Substitutional Sb on the Sn site (12-fold site) in rhombohedral Sn2Mn3Se2 (R-3m, No. 166) (1-in-8 replacement) was studied in AM05, where its density of electronic states g(E) within roughly 0.4 eV on either side of the Fermi level equals 0.595 states/eV per atom, its spin polarization around the Fermi energy equals -12.67 %, its total magnetization of the cell equals 21.6 μ_B and its maximum site-projected spin moment equals 1.862 μ_B.
Within PBEsol, the (010) facet of orthorhombic Pd3Co3Fe (Imm2, No. 44) (film thickness 7.1 Å) is found to have an electron work function of 4.77 eV.
A neutral Pd vacancy in Sc3Pd2In3 (P-62m) (24-atom cell) was studied in HISS, where its density of electronic states g(E) within roughly 0.4 eV on either side of the Fermi level equals 0.480 states/eV per atom.
SnS2 (Fd-3m) was studied in r2SCAN, where its calculated E_g equals 1.54 eV. Experimentally, SnS2 (P-3m1) has a band gap of 2.1 eV (n-type).